{"compound": "CuAgAu₂", "space_group": "P4/mmm, tetragonal", "method": "r²SCAN", "mean atoms-in-molecules (AIM) charge on Cu [e]": 0.38, "mean atoms-in-molecules (AIM) charge on Ag [e]": 0.21, "mean atoms-in-molecules (AIM) charge on Au [e]": -0.29}
{"compound": "SrLaCuS₃", "space_group": "Cmcm, orthorhombic", "method": "r²SCAN", "C44 [GPa]": -0.4, "C55 [GPa]": 34.6, "C66 [GPa]": 37.5}
{"compound": "Bi₂Pd₃O₈", "space_group": "C2/m, monoclinic", "method": "r²SCAN", "mean atoms-in-molecules (AIM) charge on Bi [e]": 2.00, "mean atoms-in-molecules (AIM) charge on Pd [e]": 1.34, "mean atoms-in-molecules (AIM) charge on O [e]": -1.00}
{"compound": "La2Zn3Al6", "space_group": "P-62m", "method": "r²SCAN", "interband imaginary permittivity ε″ at 0.5 eV": 21, "interband imaginary permittivity ε″ at 0.75 eV": 20, "interband imaginary permittivity ε″ at 1 eV": 20, "interband imaginary permittivity ε″ at 1.25 eV": 28, "interband imaginary permittivity ε″ at 1.5 eV": 35, "interband imaginary permittivity ε″ at 2 eV": 42}